At the r²SCAN level, a phosphorus-on-oxygen substitution in tetragonal hafnium oxide (remark: this charge state isn't settled) shows a d_NN(P–O) at q = +7 of 1.66 Å, a Δr(P) from the lattice site, q = +7 of 1.64 Å, a d_NN(P–Hf) at q = -1 of 2.39 Å and a Δr(P) from the lattice site, q = -1 of 0.33 Å.
At the HSE06 level, P on O's site in bixbyite In2O3 (Ia-3) shows a d_NN(P–O) at q = +5 of 1.58 Å, a Δr(P) from the lattice site, q = +5 of 1.52 Å, a d_NN(P–O) at q = +3 of 1.62 Å, a Δr(P) from the lattice site, q = +3 of 1.77 Å, a d_NN(P–O) at q = +1 of 1.68 Å and a Δr(P) from the lattice site, q = +1 of 0.97 Å.